[DFT-r2SCAN] Al2Ir3Ru2ZrHf2LiSi (No. 44): theoretical density = 12.02 g/cm³, signed distance to the hull of all other phases (positive above) = 73 meV per atom, cohesive energy E_c = 6.41 eV per atom
[r²SCAN+rVV10] ordered Cs0.125K0.875Si (No. 205), no spin: theoretical density = 1.96 g/cm³, cohesive energy E_c = 2.97 eV per atom
[DFT-r2SCAN] LaSbSe (No. 129): theoretical density = 6.65 g/cm³, signed distance to the hull of all other phases (positive above) = -106 meV per atom, cohesive energy E_c = 4.76 eV per atom, D(E_F) = 0.09 per eV per atom
[SCAN] PaLuO4 (No. 12): theoretical density = 10.40 g/cm³